Calculated properties

1. bare monoclinic HfO2(-111), Cl atom (bonded to Si; one of 3 alike) of intact adsorbed Si2Cl6, coverage 0.76 per nm²: HSE06 ΔSCF on r²SCAN+rVV10 geometries (remark: not checked against measurements; at best metastable, as a reacted form is lower) core-level Cl 2p3/2 binding-energy shift (relative to Cl bonded to Si in gaseous Si2Cl6) -1.70 eV